Simulation summary

| crystal | system | method | remark | result |
|---|---|---|---|---|
| reaction Ru(CH2CHCHCH2)(PhEt)* → Ru(CH2CHCCH2)(PhEt)* + H* on Ru(10-15) | PhEt: ethylbenzene | RPBE//rev-vdW-DF2 | - | reaction barrier measured from the adsorbed reactant 0.76 eV; energy of the activated complex relative to the reactant in the gas phase -1.00 eV |
| removal of the (CH3)3CN ligand from adsorbed Mo((CH3)3CN) on Mo(111) to form Mo* + (CH3)3CN* | - | RPBE//rev-vdW-DF2 | - | reaction barrier measured from the adsorbed reactant 0.95 eV |
| surface reaction CH3OH_ads → CH3_ads + OH_ads over Rh(211) | - | r²SCAN+rVV10//rev-vdW-DF2 | the same calculation in rev-vdW-DF2 missed its lab check; a lower path, on which other bonds change too, may exist; the slab's lower magnetic state isn't used | reaction barrier measured from the adsorbed reactant 1.45 eV; energy of the activated complex relative to the reactant in the gas phase 0.47 eV |